DFT results

Measurements on BeS (cubic, F-43m) find a density of 2.36 g/cm³ (298 K). Within HSE06, wurtzite beryllium sulfide is found to have a length of lattice vector a of 3.423 Å, a c lattice constant of 5.640 Å, a density of 2.383 g cm⁻³, an avg. NN distance rNN of 2.100 Å and an average distance between S and its 4 nearest neighbours of 2.103 Å.

Within revTPSS, PdPtSn₂ in Pmn2₁ (remark: doubtful: it includes the strain energy of another functional's geometry) is found to have an E_f of -0.6 eV per atom.

Within HSE06, Ba₂HgO₂Cl₂ in C2/m (fixed Sr₂HgO₂Cl₂ cell) is found to have a calculated smallest direct gap of 5.486 eV.

Within PBEsol, MnFePdGa in F-43m is found to have a calculated bandgap energy of 0.0 eV.

Within HISS, Ag₂BrCl₃ in Pm is found to have a calculated bandgap energy of 0.0 eV.

InB₄N₅ in Imm2 was studied in PBEsol, where its E_f equals -0.7 eV per atom.

NiAs-type magnesium telluride in P6₃/mmc (ε_biax = +1% in the (0001) plane) was studied in r2SCAN+D3(BJ)-ATM (remark: without LO-TO splitting), where its highest optical phonon frequency at Γ equals 311 cm⁻¹.

Within PBEsol, Al₂NiSi in P6₃/mmc is found to have a mean atomic volume of 14 Å³ per atom.